When tetraphosphorus hexasulfide (P2$_{1}$/m, No. 11) is calculated with r²SCAN+D4, the computed min. direct gap is 2.43 eV.
We ran HSE06 on BaSnS$_{3}$ (Imma, No. 74) and found that its computed min. direct gap is 0.51 eV.
When CsAgO$_{2}$ (Cmcm, No. 63) is calculated with r²SCAN, the computed min. direct gap is 1.70 eV.
Experiment gives PbYCuS3 (orthorhombic) a density of 5.818 g/cm³ (calculated from X-ray cell). When PbYCuS$_{3}$ (Cmcm, No. 63) is calculated with HSE06, the computed min. direct gap is 2.61 eV, the D$_{calc}$ is 5.81 g/cm^3 and the formation energy ΔE$_{cp}$ relative to the most competing phases is -5 meV atom⁻¹.
We ran HSE06 on Rb$_{2}$NaPrAs$_{2}$ (P$\bar{4}$m2, No. 115) (remark: 4f levels left out) and found that its computed min. direct gap is 1.88 eV.
When Sr$_{4}$ZnRe$_{2}$O$_{12}$ (R$\bar{3}$m, No. 166) is calculated with HSE06, the computed min. direct gap is 3.31 eV.
When Ca2NI (R-3m) is calculated with HSE06, the computed min. direct gap is 3.46 eV.
When RaSiF$_{6}$ (R$\bar{3}$m, No. 166) is calculated with HSE06, the computed min. direct gap is 9.53 eV, the D$_{calc}$ is 5.41 g/cm^3 and the formation energy ΔE$_{cp}$ relative to the most competing phases is -141 meV atom⁻¹.
When Tl$_{2}$PtI$_{6}$ (P4/mnc, No. 128) is calculated with HSE06, the computed min. direct gap is 1.41 eV.
We ran HSE06 on Na2GeTeO6 (R3) and found that its computed min. direct gap is 5.15 eV.
We ran HSE06 on Cu$_{3}$PdTe$_{2}$I$_{3}$ (P3m1, No. 156) and found that its computed min. direct gap is 0.51 eV.
We ran HSE06 on CsInGe2Te6 (P1) and found that its computed min. direct gap is 1.74 eV.